Simulation summary

## PtAl$_4$Si (platinum aluminum silicide) (space group R-3m, No. 166)
PET-OMAD-S (machine-learned potential) results
average volume per atom: 17 Å3/atom